| crystal | system | method | remark | C 1s binding energy (referenced to the Fermi level, calibrated to one measured line) [eV] |
|---|---|---|---|---|
| clean RuAl(110) surface | C atom (bonded to 3 H and C; 3.3 Å above the adsorbate-free surface's top heavy atom; one of 3 alike) of intact adsorbed Si(OEt)4, areal coverage of 1.00 per square nanometer | r2SCAN ΔSCF on r2SCAN+rVV10 geometries | its lab check passed, but had no case like this; at best metastable, as a reacted form is lower | 284.81 |